Formula  Symmetry  Case  Theory  Remark  Result
ruthenium metal  P63/mmc  interstitial bromine atom (Br(i)), lowest-energy site, Br coordinated by 4 Ru  r2SCAN meta-GGA  rough, from a coarse k-mesh  trace of the relaxation volume tensor 27.2 Å3
m-zirconium oxide  -  vacancy–nitrogen defect pair (VO–NO), most favourable atomic arrangement for each defect charge  HSE06 hybrid DFT  not checked against measurements  V_rel (q = +1, E_F = VBM) 0.7 Å3; relaxation volume of the defect with charge +1, electron chemical potential at the CBM 0.1 Å3; biaxial strain coefficient of the formation energy ((001) plane, tensile strain positive) in charge state +1, Fermi energy at the valence-band maximum 26 meV/%; strain sensitivity of the charged-state formation energy at the VBM, q = +1, uniaxial tensile stress along [100], signed per unit tensile strain 15 meV/%
cubic indium(III) phosphide  F-43m  antisite phosphorus on the indium sublattice (PIn), most favourable atomic arrangement for each defect charge  HSE06 hybrid DFT  -  V_rel (q = +1, E_F = VBM) -10.1 Å3; relaxation volume of the defect with charge +1, electron chemical potential at the CBM 4.1 Å3; biaxial strain coefficient of the formation energy ((001) plane, tensile strain positive) in charge state +1, Fermi energy at the valence-band maximum 40 meV/%; minimum ∂E_form/∂ε over orientations, uniaxial tension along [110] with lateral relaxation, charge state +1, Fermi level at E_v -7 meV/%; maximum strain derivative of the defect formation energy over orientations, uniaxial tension along [110], charge state +1, Fermi level at the VBM 47 meV/%
4H-silicon carbide  -  interstitial platinum atom (Pt(i)), most favourable atomic arrangement for each defect charge  DD-r²SCAN  not checked against measurements  V_rel (q = +2, E_F = VBM) 21.1 Å3; relaxation volume of the defect with charge +2, electron chemical potential at the CBM 22.0 Å3; biaxial strain coefficient of the formation energy ((001) plane, tensile strain positive) in charge state +2, Fermi energy at the valence-band maximum -625 meV/%; minimum ∂E_form/∂ε over orientations, uniaxial tension along [100] with lateral relaxation, charge state +2, Fermi level at E_v -263 meV/%; maximum strain derivative of the defect formation energy over orientations, uniaxial tension along [100], charge state +2, Fermi level at the VBM -243 meV/%